Simulation summary

Mo1 Re1 S4 (space group P6̄m2, No. 187) was studied in DFT-PBE, where its density of states within about 0.2 eV of the Fermi energy equals 0.532 states/eV per atom, its spin polarization near the Fermi level equals 19.94 % and its largest on-site spin moment equals 0.414 μ_B. Within DFT (LDA), TaWCN (space group Pmn21) is found to have a crystallographic density Dx of 15.73 g/cm^3, an average distance from each atom to its closest neighbor of 2.171 Å, a lattice parameter along the a axis of 2.896 Å, a unit-cell edge length b of 5.664 Å, a c-axis length of 5.032 Å and an average Ta-site bond length (6 nearest neighbors) of 2.197 Å. Ge2 Hf1 Si2 Ti3 (space group Pm, No. 6) (-3.6% [100] uniaxial strain) was studied in DFT-PBE, where its longest Ti–X distance (X = first-shell neighbor) equals 2.906 Å and its mean transverse normal strain equals 0.951 %. C1 N3 Nb2 Ta2 (space group I4/mmm, No. 139) was studied in DFT-r2SCAN, where its formation energy equals -1.01 eV atom⁻¹. Within DFT-PBEsol, Mo1 N2 W1 (space group P3̄m1, No. 164) (remark: without LO-TO splitting) is found to have a highest optical phonon frequency at Γ of 632 cm⁻¹. Within DFT-PBE, Mg1 O2 Zn1 (space group R3̄m, No. 166) (-1% (0001) biaxial strain) is found to have an εs of 17.0. Heusler MnCu₂In was studied in DFT-r2SCAN, where its magnetic moment equals 0.99 Bohr magnetons per atom. Measurements on it find a saturation moment per atom of 1 μB. Within PET-MAD-S 1.6 (machine-learned potential), BiNb2Ge2Sb (space group P4mm) (-0.8% biaxial strain in the (100) plane) is found to have an energy difference ΔE with respect to the unstrained lattice of 1.537 meV per atom and an average in-plane stress (σxx + σyy)/2 (tensile > 0) of -1.600 GPa. A two-dimensional crystal of Sb2 Se2 Sn1 Te2 was studied in HSE06@PBE (remark: doubtful), where its EA equals 4.18 eV. Co3 Er1 Si2 (space group Imma, No. 74) was studied in DFT-PBE, where its formation energy equals -0.73 eV atom⁻¹. Ga2 Li2 Na1 (space group I4/mmm, No. 139) (in the unit cell of Li₂SrGa₂) was studied in DFT-PBE, where its density of states within about 0.2 eV of the Fermi energy equals 0.445 states/eV per atom. orthorhombic MgSiO₃ perovskite was studied in HSE06@PBE, where its calculated minimum vertical band gap equals 7.902 eV. Experiment gives MgSiO3 (enstatite, Pbca) a band gap of 8.8 eV (300 K, normal-incidence specular reflectance). Ba1 Hf2 O6 Sr1 (space group Cmmm, No. 65) (-0.75% [100] uniaxial strain) was studied in HSE06@PBE, where its calculated electronic band gap equals 5.40 eV. Within DFT-r2SCAN, O2 Si1 (space group C222₁, No. 20) (-1.5% (100) biaxial strain) is found to have a longest Si–X distance (X = first-shell neighbor) of 1.616 Å and a strain along the (100) plane normal of -0.725 %. Within SevenNet-0 (machine-learned potential), Ge1 O6 Ti1 Zr1 (space group P3m1, No. 156) is found to have a lowest optical phonon frequency at Γ (imaginary shown as negative) of -104.1 cm⁻¹. Co2 Cr1 O6 Re1 (space group R3, No. 146) was studied in DFT-r2SCAN, where its magnetic moment equals 0.10 Bohr magnetons per atom. Within SevenNet-l3i5 (machine-learned potential), Al1 As4 B2 Ga1 (space group Pmm2, No. 25) (remark: doubtful: it relaxed to a cell whose proportions differ from the given one's by over 8%) is found to have a formation energy of 0.34 eV atom⁻¹. Within PBE0@PBE, Cd1 S2 Zn1 (space group P3m1, No. 156) is found to have a calculated minimum vertical band gap of 3.159 eV. GeGa2Sb2Te7 (space group P-3m1) was studied in DFT-HSE06, where its calculated electronic band gap equals 0.00 eV. Al7 N8 Y1 (space group Cmmm, No. 65) was studied in DFT-PBE, where its calculated electronic band gap equals 3.17 eV. Within DFT-r2SCAN, Ga2 La1 Mn1 (space group P4/mmm, No. 123) (+2.4% biaxial strain parallel to (001), zero out-of-plane strain) is found to have a magnetic moment of 0.90 Bohr magnetons per atom. Hg3 S2 Te1 (space group P3m1, No. 156) was studied in SevenNet-0 (machine-learned potential), where its VRH shear modulus G equals 8.84 GPa, its Hill-averaged Young's modulus equals 24.68 GPa, its single-crystal elastic constant C11 equals 52.13 GPa, its single-crystal elastic constant C12 equals 31.02 GPa, its single-crystal elastic constant C13 equals 31.78 GPa and its single-crystal elastic constant C33 equals 68.13 GPa. Within GFN1-xTB (tight binding), C1 Ge1 (space group P6̄m2, No. 187) is found to have a density of states within about 0.2 eV of the Fermi energy of 0.513 states/eV per atom and a mean Fermi velocity ⟨vF⟩ of 6.767 10⁵ m/s. Hf3Zr3TiN7 (space group I4mm) was studied in DFT-PBE, where its lattice parameter along the a axis equals 3.207 Å, its c-axis length equals 31.66 Å, its crystallographic density Dx equals 9.744 g/cm^3, its average distance from each atom to its closest neighbor equals 2.227 Å, its shortest Zr nearest-neighbour distance equals 2.175 Å and its longest Zr–X distance (X = first-shell neighbor) equals 2.343 Å.